Simulation summary

When the reaction O-H* + Hf(NO3)4 → O-Hf(NO3)3* + HNO3 at a full inhibitor layer of bis(dimethylamino)dimethylsilane (bound by SiMe2(NMe2)2 + H* → SiC4H12N* + C2H7N; 2.1 per nm²) on amorphous SiO2 with 4.1 OH per nm² (1.45 nm² cell) is calculated with optB88-vdW//r²SCAN+rVV10 (remark: not checked against measurements; from a constrained structure, not a true saddle; one patch of a glass that a learned potential made; the slab has a lower form), the ΔE‡ relative to the separated reactants is 0.02 eV, the activation barrier from the adsorbed state is 0.78 eV and the shift of the transition-state energy by the inhibitor, inhibited less uninhibited surface, each at its best site is 0.54 eV.